Computed values

1. MgHfSb (P4/nmm), (0 0 1) surface plane, thickness t = 7.3 Å: HSE12 calculated Eg 0.00 eV
2. V3Ir (Fm-3m): vdW-DF-cx mean density of states in a window of roughly ±0.2 eV centred on EF 0.743 states/eV per atom, Fermi velocity averaged over the Fermi surface 2.565 10⁵ m/s
3. CaBi (P63/mmc), (10-10) surface, 16.8 Å film: MACE-MPA-0 (machine-learned potential) γ_surf 0.49 J m⁻²
4. YCo2Ge2 (Cmme), Pd(Co) defect (5-fold site), substituted fraction x = 1/12: hybrid DFT (HSE06) mean density of states in a window of roughly ±0.4 eV centred on EF 0.434 states/eV per atom
5. Ta2RuCo5 (Cmmm), Nb substituting for Ta, 1 in 8: DFT (r2SCAN) cell length a 7.303 Å, b lattice parameter 7.322 Å, unit-cell edge length c 3.650 Å, mean distance between the dopant and its 12 nearest neighbours 2.585 Å, ΔV_atom/V_atom 0.016 %
6. ordered CdAl0.5In1.5O4 (R-3m): SCAN+rVV10 volume per atom 12.9 Å³/atom
7. ordered ZrSb0.5As0.25P0.25 (P-3m1), (11-20) surface plane, thickness t = 7.7 Å: PET-MAD-S 1.6 (machine-learned potential) γ_surf 1.53 J m⁻²
8. V5Co (Cmmm), neutral v(V) defect (next to 4 Co and 4 V), 36-atom host supercell: DFT (r2SCAN) average displacement of first-nearest-neighbor atoms away from the defect site 0.014 Å, greatest distance moved by any host atom 0.097 Å